DFT results

Sb2InSn (P4/mmm), -3% biaxial strain in the (001) plane, other dimensions held
functional: r2SCAN+D3(BJ)
remark: doubtful
total energy per atom referenced to zero strain: 28.43 meV per atom

AlWO4 (C2/m), +3% biaxial strain in the (100) plane, other dimensions held
functional: r²SCAN
total energy per atom referenced to zero strain: 31.66 meV per atom
average in-plane stress (σxx + σyy)/2 (tensile > 0): 16.46 GPa

Hg5SSeTe3 (R3m), -0.8% biaxial strain in the (0001) plane
functional: PBEsol
total energy per atom referenced to zero strain: 0.999 meV per atom
average in-plane stress (σxx + σyy)/2 (tensile > 0): -0.621 GPa

Sn2S3Se (C2/m), +2% biaxial strain in the (001) plane
functional: CHGNet 0.3.0+D3(BJ) (machine-learned potential)
total energy per atom referenced to zero strain: 2.441 meV per atom
average in-plane stress (σxx + σyy)/2 (tensile > 0): 0.787 GPa

WMo3Zr2O16 (P1), -0.5% biaxial strain in the (001) plane
functional: PBEsol
total energy per atom referenced to zero strain: 0.538 meV per atom
average in-plane stress (σxx + σyy)/2 (tensile > 0): -1.025 GPa

C5H4N2Se2 (P2_1/m), +2% biaxial strain in the (010) plane, other dimensions held
functional: r2SCAN+D3(BJ)
total energy per atom referenced to zero strain: 1.792 meV per atom
average in-plane stress (σxx + σyy)/2 (tensile > 0): 1.064 GPa

MnAg2MgO4 (P2/m), -2.25% biaxial strain in the (001) plane
functional: MACE-MPA-0 (machine-learned potential)
total energy per atom referenced to zero strain: 9.211 meV per atom
average in-plane stress (σxx + σyy)/2 (tensile > 0): -5.524 GPa

V3CP (Cmcm), +0.5% biaxial strain in the (001) plane
functional: PET-OMat-S (machine-learned potential)
total energy per atom referenced to zero strain: 0.666 meV per atom
average in-plane stress (σxx + σyy)/2 (tensile > 0): 1.864 GPa

M'-type yttrium orthotantalate, +1.2% shear strain between [010] and [001]
functional: PET-OMAD-S+D3(BJ) (machine-learned potential)
total energy per atom referenced to zero strain: 0.326 meV per atom
shearing stress (τ): 0.736 GPa

Al2TiO5 (Pnnm), +3% biaxial strain in the (010) plane
functional: r²SCAN
remark: doubtful: two programs disagree under PBEsol
total energy per atom referenced to zero strain: 17.50 meV per atom

TaTi5Sb2 (P-4m2), +2% uniaxial strain along [001]
functional: r²SCAN
total energy per atom referenced to zero strain: 3.879 meV per atom
longitudinal stress in uniaxial tension (+) or compression (−): 3.482 GPa

GaFe6Ge (P4/mmm), +1.5% biaxial strain in the (001) plane
functional: SevenNet-0 (machine-learned potential)
total energy per atom referenced to zero strain: 2.381 meV per atom
average in-plane stress (σxx + σyy)/2 (tensile > 0): 2.064 GPa

L10 titanium monoaluminide, +1.5% uniaxial strain along [110]
functional: MACE-MPA-0 (machine-learned potential)
total energy per atom referenced to zero strain: 1.222 meV per atom
longitudinal stress in uniaxial tension (+) or compression (−): 1.635 GPa

InB3P3As (Cm), +0.5% biaxial strain in the (001) plane
functional: r²SCAN
total energy per atom referenced to zero strain: 0.456 meV per atom
average in-plane stress (σxx + σyy)/2 (tensile > 0): 1.079 GPa

PbRhSc3Y3Si (P-6), -3.6% biaxial strain in the (0001) plane, other dimensions held
functional: PBEsol
total energy per atom referenced to zero strain: 35.79 meV per atom
average in-plane stress (σxx + σyy)/2 (tensile > 0): -7.290 GPa

HfCo2NiSi5 (P3m1), +1.6% uniaxial strain along [0001], other dimensions held
functional: MACE-MPA-0 (machine-learned potential)
total energy per atom referenced to zero strain: 2.972 meV per atom
longitudinal stress in uniaxial tension (+) or compression (−): 4.068 GPa

AgPd4 (R-3m), -2% uniaxial strain along [11-20]
functional: r²SCAN
total energy per atom referenced to zero strain: 3.037 meV per atom
longitudinal stress in uniaxial tension (+) or compression (−): -3.351 GPa

Ni2PdCu3Fe6 (P4/mmm), -1.5% biaxial strain in the (001) plane
functional: PET-OMat-S (machine-learned potential)
total energy per atom referenced to zero strain: 3.444 meV per atom
average in-plane stress (σxx + σyy)/2 (tensile > 0): -3.118 GPa

K2NiF4-type dicalcium germanate (I4/mmm), +1% uniaxial strain along [110]
functional: vdW-DF-cx
total energy per atom referenced to zero strain: 0.756 meV per atom
longitudinal stress in uniaxial tension (+) or compression (−): 2.004 GPa

FeSi-type AlPt, +1.5% uniaxial strain along [110]
functional: MEAM (force field)
total energy per atom referenced to zero strain: 1.618 meV per atom
longitudinal stress in uniaxial tension (+) or compression (−): 2.215 GPa

Ga4SnSb2Te (Fmm2), +2.4% biaxial strain in the (001) plane, other dimensions held
functional: r²SCAN
total energy per atom referenced to zero strain: 10.28 meV per atom
average in-plane stress (σxx + σyy)/2 (tensile > 0): 2.272 GPa

TiNi5 (Cmmm), +1.5% biaxial strain in the (001) plane, other dimensions held
functional: SevenNet-l3i5 (machine-learned potential)
total energy per atom referenced to zero strain: 5.964 meV per atom
average in-plane stress (σxx + σyy)/2 (tensile > 0): 5.413 GPa

TaLaMg2O6 (R-3), +3% uniaxial strain along [11-20]
functional: PBEsol
total energy per atom referenced to zero strain: 7.361 meV per atom
longitudinal stress in uniaxial tension (+) or compression (−): 6.379 GPa

Nb5Se4 (I4/m), +3% biaxial strain in the (110) plane, other dimensions held
functional: MACE-MPA-0 (machine-learned potential)
total energy per atom referenced to zero strain: 25.47 meV per atom
average in-plane stress (σxx + σyy)/2 (tensile > 0): 6.647 GPa

Cu5AgNi2 (C2/m), +2% biaxial strain in the (010) plane, other dimensions held
functional: EAM (force field)
total energy per atom referenced to zero strain: 7.903 meV per atom
average in-plane stress (σxx + σyy)/2 (tensile > 0): 4.853 GPa

tetragonal CsO2 (I4/mmm), +2.4% biaxial strain in the (001) plane
functional: PET-OMat-S (machine-learned potential)
total energy per atom referenced to zero strain: 3.927 meV per atom
average in-plane stress (σxx + σyy)/2 (tensile > 0): 0.921 GPa

Fe4Ir (I4/m), +1.2% biaxial strain in the (100) plane
functional: PET-OMat-S (machine-learned potential)
total energy per atom referenced to zero strain: 2.882 meV per atom
average in-plane stress (σxx + σyy)/2 (tensile > 0): 3.047 GPa

strontium dioxide (I4/mmm), +2% uniaxial strain along [100]
functional: PBEsol
total energy per atom referenced to zero strain: 2.390 meV per atom
longitudinal stress in uniaxial tension (+) or compression (−): 2.805 GPa

Ni4Ta3 (I4/mmm), +2% uniaxial strain along [100]
functional: MACE-MPA-0 (machine-learned potential)
total energy per atom referenced to zero strain: 1.810 meV per atom
longitudinal stress in uniaxial tension (+) or compression (−): 2.066 GPa

Fe2Nb2Sc2SiGe3 (Cm), +1.5% biaxial strain in the (100) plane
functional: PET-MAD-S 1.6 (machine-learned potential)
total energy per atom referenced to zero strain: 5.049 meV per atom
average in-plane stress (σxx + σyy)/2 (tensile > 0): 3.334 GPa

Mg4CsSbAs2 (P4/mmm), -1% biaxial strain in the (100) plane
functional: PET-OMat-S (machine-learned potential)
total energy per atom referenced to zero strain: 0.902 meV per atom
average in-plane stress (σxx + σyy)/2 (tensile > 0): -0.507 GPa

Sn2Ag3Ni3 (P4mm), -3.6% biaxial strain in the (001) plane, other dimensions held
functional: PET-OMat-S (machine-learned potential)
remark: doubtful: it relaxed to a cell whose proportions differ from the given one's by over 8%
total energy per atom referenced to zero strain: 32.27 meV per atom
average in-plane stress (σxx + σyy)/2 (tensile > 0): -9.975 GPa